(010) monoclinic Cd2SeTe surface in Cm, 4.5 Å thick film
functional: PBEsol
ionization potential: 5.70 eV

(101) tetragonal Tl2SeI4 surface in I4/mmm, 17.6 Å thick film
functional: r2SCAN+SOC
ionization potential: 5.41 eV